1. initially bare Mo(100), after adsorbing 1.3 F per nm², reaction 1/2 F2(g) → F(surface), 0.79 nm² cell: rev-vdW-DF2//r²SCAN+rVV10 (remark: r2SCAN+rVV10 missed its lab check; a rebuilt layer, which a real surface needn't reach; r2SCAN+rVV10's magnetism here may be an artefact) mean reaction energy between zero coverage and this coverage -4.33 eV
2. initially pristine α-Al₂O₃(0001) with HCl adsorbed at 2.9 nm⁻², reaction HCl(g) → HCl(surface, split or whole), in-plane supercell area: 1.37 nm2: r²SCAN+rVV10 (remark: not checked against measurements) mean reaction energy between zero coverage and this coverage -2.19 eV, ΔEr averaged over the coverage interval starting at 0.7 nm⁻² and ending at this coverage -2.17 eV
3. initially bare Cu(111), after adsorbing 6.1 S per nm², reaction 1/2 S2(g) → S(surface), 0.66 nm² cell: RPBE//r²SCAN+rVV10 (remark: r2SCAN+rVV10 missed its lab check) mean reaction energy between zero coverage and this coverage -1.38 eV, ΔEr averaged over the coverage interval starting at 4.6 nm⁻² and ending at this coverage -1.08 eV
4. initially unpassivated InP(110) with fluorine adsorbed to an areal density of 2.7 atoms/nm², reaction HF(g) → F(surface) + 1/2 H2(g), in-plane supercell area: 1.47 nm2: HSE06//r²SCAN+rVV10 (remark: r2SCAN+rVV10 missed its lab check on metals; a rebuilt layer, which a real surface needn't reach) mean reaction energy between zero coverage and this coverage -0.41 eV
5. Ir(111), with a quarter layer of O in fcc hollows (2×2), after adsorbing 7.9 Cl per nm², reaction Cl(g) → Cl(surface), 1.02 nm² cell: rev-vdW-DF2//r²SCAN+rVV10 (remark: r2SCAN+rVV10 missed its lab check) mean reaction energy between zero coverage and this coverage -2.59 eV
6. rearranged form of bare C54-TiSi2(001), after adsorbing 3.8 Cl per nm², reaction 1/2 Cl2(g) → Cl(surface), in-plane supercell area: 1.57 nm2: r²SCAN+rVV10 (remark: not checked against measurements; a rebuilt layer, which a real surface needn't reach) mean reaction energy between zero coverage and this coverage -2.79 eV, ΔEr averaged over the coverage interval starting at 0.6 nm⁻² and ending at this coverage -2.76 eV
7. rearranged form of hydroxylated hexagonal La2O3(0001), with OH, after replacing 10.0 OH per nm² by Cl, reaction OH(surface) + 1/2 Cl2(g) → Cl(surface) + 1/2 O2(g) + 1/2 H2(g), 1.20 nm² cell: HSE06//r²SCAN+rVV10 (remark: not checked against measurements; a rebuilt layer, which a real surface needn't reach) mean reaction energy between zero coverage and this coverage 0.85 eV
8. initially clean GaN(10-10) with 2.0 nm⁻² of N replaced, each by 3 Cl, reaction N(surface) + 3/2 Cl2(g) → 3 Cl(surface) + 1/2 N2(g), in-plane supercell area: 0.99 nm2: HSE06//r²SCAN+rVV10 (remark: not checked against measurements) mean reaction energy between zero coverage and this coverage -5.71 eV
9. Al(110) surface carrying 6.7 adsorbed oxygen atoms per nm², with no termination before adsorption, reaction O(g) → O(surface), in-plane supercell area: 0.90 nm2: r²SCAN+rVV10 (remark: this method missed its lab check; a rebuilt layer, which a real surface needn't reach) mean reaction energy between zero coverage and this coverage -7.56 eV
10. Si0.5Ge0.5(100)-(2×1), with one H on each dimer atom, after replacing 6.5 H per nm² by I, reaction H(surface) + HI(g) → I(surface) + H2(g), 1.23 nm² cell: rev-vdW-DF2//r²SCAN+rVV10 (remark: r2SCAN+rVV10 missed its lab check on metals; one random arrangement of the alloy) mean reaction energy between zero coverage and this coverage -0.86 eV, ΔEr averaged over the coverage interval starting at 4.9 nm⁻² and ending at this coverage -0.61 eV
11. initially bare amorphous InGaZnO₄ surface after substitution of 2 F for each of 0.9 O atoms per nm², reaction O(surface) + F2(g) → 2 F(surface) + 1/2 O2(g), in-plane supercell area: 1.16 nm2: r²SCAN+rVV10 (remark: not checked against measurements; one patch of a glass that a learned potential made) mean reaction energy between zero coverage and this coverage -5.33 eV
12. hydroxylated bixbyite In₂O₃(111), with 3.4 bridging OH per nm², after replacing 1.1 OH per nm² by Cl, reaction OH(surface) + 1/2 Cl2(g) → Cl(surface) + 1/2 O2(g) + 1/2 H2(g), in-plane supercell area: 1.78 nm2: HSE06//r²SCAN+rVV10 (remark: not checked against measurements) mean reaction energy between zero coverage and this coverage 0.61 eV
13. β-Si3N4(0001) with 6.0 NH2 and 6.0 NH per nm², after replacing 4.0 NH2 per nm² by F, reaction NH2(surface) + HF(g) → F(surface) + NH3(g), 1.50 nm² cell: HSE06//r²SCAN+rVV10 (remark: not checked against measurements) mean reaction energy between zero coverage and this coverage -1.07 eV, ΔEr averaged over the coverage interval starting at 2.0 nm⁻² and ending at this coverage -1.03 eV
14. Ge(100) slab with O surface coverage of 3.1 atoms per square nanometre, built from the bare p(2×2) surface with buckled dimers, reaction H2O(g) → O(surface) + H2(g), in-plane supercell area: 1.28 nm2: RPBE//r²SCAN+rVV10 (remark: r2SCAN+rVV10 missed its lab check on metals; a rebuilt layer, which a real surface needn't reach) mean reaction energy between zero coverage and this coverage 0.12 eV
15. initially bare (110) surface of rutile SnO₂ after exchanging 3.1 oxygen atoms per square nanometer for 2 chlorine atoms apiece, reaction O(surface) + Cl2(g) → 2 Cl(surface) + 1/2 O2(g), in-plane supercell area: 1.29 nm2: rev-vdW-DF2//r²SCAN+rVV10 (remark: not checked against measurements; sensitive to the slab's thickness) mean reaction energy between zero coverage and this coverage -1.09 eV
16. rearranged OH-terminated amorphous SiO₂ with 2.8 OH/nm² replaced by Cl, reaction OH(surface) + 1/2 Cl2(g) → Cl(surface) + 1/2 O2(g) + 1/2 H2(g), in-plane supercell area: 1.45 nm2: r²SCAN+rVV10 (remark: not checked against measurements; a rebuilt layer, which a real surface needn't reach; one patch of a glass that a learned potential made) mean reaction energy between zero coverage and this coverage 1.74 eV
17. Ru(0001) surface carrying 5.3 adsorbed sulfur atoms per nm², with no termination before adsorption, reaction 1/2 S2(g) → S(surface), in-plane supercell area: 0.76 nm2: rev-vdW-DF2//r²SCAN+rVV10 (remark: r2SCAN+rVV10 missed its lab check) mean reaction energy between zero coverage and this coverage -3.32 eV, ΔEr averaged over the coverage interval starting at 4.0 nm⁻² and ending at this coverage -2.91 eV
18. Ni(111) surface carrying 14.4 adsorbed sulfur atoms per nm², with no termination before adsorption, reaction S(g) → S(surface), in-plane supercell area: 0.62 nm2: rev-vdW-DF2//r²SCAN+rVV10 (remark: r2SCAN+rVV10 missed its lab check; a rebuilt layer, which a real surface needn't reach; its electronic state is in doubt) mean reaction energy between zero coverage and this coverage -4.47 eV
19. Si(100) slab with Cl surface coverage of 3.4 atoms per square nanometre, built from the bare p(2×2) surface with buckled dimers, reaction 1/2 Cl2(g) → Cl(surface), in-plane supercell area: 1.18 nm2: r²SCAN+rVV10 (remark: this method missed its lab check on metals) mean reaction energy between zero coverage and this coverage -2.83 eV, ΔEr averaged over the coverage interval starting at 1.7 nm⁻² and ending at this coverage -2.83 eV
20. amorphous HfO₂ with an initial OH coverage of 6.7 nm⁻², after substitution of 5.0 OH/nm² by Cl, reaction OH(surface) + HCl(g) → Cl(surface) + H2O(g), in-plane supercell area: 1.20 nm2: r²SCAN+rVV10 (remark: not checked against measurements; a rebuilt layer, which a real surface needn't reach; one patch of a glass that a learned potential made) mean reaction energy between zero coverage and this coverage -0.25 eV, ΔEr averaged over the coverage interval starting at 3.3 nm⁻² and ending at this coverage 0.07 eV
21. pristine monoclinic ZrO₂(-111) slab after adding 6.8 HBr per nm² as adsorbate, reaction HBr(g) → HBr(surface, split or whole), in-plane supercell area: 1.33 nm2: r²SCAN+rVV10 (remark: not checked against measurements; a rebuilt layer, which a real surface needn't reach) mean reaction energy between zero coverage and this coverage -1.47 eV, ΔEr averaged over the coverage interval starting at 5.3 nm⁻² and ending at this coverage -0.54 eV
22. Ag(100) surface carrying 9.0 adsorbed chlorine atoms per nm², with no termination before adsorption, reaction HCl(g) → Cl(surface) + 1/2 H2(g), in-plane supercell area: 1.33 nm2: RPBE//r²SCAN+rVV10 (remark: r2SCAN+rVV10 missed its lab check; a rebuilt layer, which a real surface needn't reach) mean reaction energy between zero coverage and this coverage -0.14 eV
23. initially pristine wurtzite ZnO(10-10) with HBr adsorbed at 6.0 nm⁻², reaction HBr(g) → HBr(surface, split or whole), in-plane supercell area: 1.34 nm2: r²SCAN+rVV10 (remark: not checked against measurements; a rebuilt layer, which a real surface needn't reach) mean reaction energy between zero coverage and this coverage -2.19 eV, ΔEr averaged over the coverage interval starting at 4.5 nm⁻² and ending at this coverage -1.31 eV
24. monolayer MoS2, after adsorbing 11.5 Cl per nm², reaction HCl(g) → Cl(surface) + 1/2 H2(g), 1.40 nm² cell: r²SCAN+rVV10 (remark: not checked against measurements; a rebuilt layer, which a real surface needn't reach) mean reaction energy between zero coverage and this coverage 0.92 eV
25. initially bare (110) surface of rutile TiO₂ after exchanging 5.2 oxygen atoms per square nanometer for 2 chlorine atoms apiece, reaction O(surface) + 2 HCl(g) → 2 Cl(surface) + H2O(g), in-plane supercell area: 1.15 nm2: HSE06//r²SCAN+rVV10 (remark: not checked against measurements; a rebuilt layer, which a real surface needn't reach; sensitive to the slab's thickness) mean reaction energy between zero coverage and this coverage -0.36 eV, ΔEr averaged over the coverage interval starting at 3.5 nm⁻² and ending at this coverage 0.07 eV
26. initially bare RuAl(110), after adsorbing 1.0 O per nm², reaction H2O(g) → O(surface) + H2(g), 1.00 nm² cell: RPBE//r²SCAN+rVV10 (remark: r2SCAN+rVV10 missed its lab check; r2SCAN+rVV10's magnetism here may be an artefact) mean reaction energy between zero coverage and this coverage -0.23 eV
27. hydroxylated bixbyite Y₂O₃(111), with 3.1 bridging OH per nm², after replacing 0.5 OH per nm² by Cl, reaction OH(surface) + HCl(g) → Cl(surface) + H2O(g), in-plane supercell area: 1.94 nm2: RPBE//r²SCAN+rVV10 (remark: not checked against measurements) mean reaction energy between zero coverage and this coverage -0.92 eV
28. initially clean AlN(10-10) with 4.3 nm⁻² of N replaced, each by 3 Br, reaction N(surface) + 3 HBr(g) → 3 Br(surface) + NH3(g), in-plane supercell area: 0.93 nm2: r²SCAN+rVV10 (remark: not checked against measurements; a rebuilt layer, which a real surface needn't reach) mean reaction energy between zero coverage and this coverage -3.28 eV, ΔEr averaged over the coverage interval starting at 3.2 nm⁻² and ending at this coverage -1.31 eV
29. otherwise bare NiSi(010) slab (Pnma, with b the smallest lattice parameter) carrying 7.1 Cl adatoms per nm², reaction HCl(g) → Cl(surface) + 1/2 H2(g), in-plane supercell area: 1.13 nm2: r²SCAN+rVV10 (remark: not checked against measurements; a rebuilt layer, which a real surface needn't reach; the starting surface has a lower form) mean reaction energy between zero coverage and this coverage -1.27 eV